Simulation summary

At the PBEsol level, LiPd3H4 in Pbam shows a V/N of 8.4 Å^3/atom.